Formula	Symmetry	Case	Theory	Computed band-gap energy [eV]
rhombohedral CaMgPH	R-3m, rhombohedral	biaxial ε$_∥$ = +2%, (0001) plane	DFT (LDA)	1.06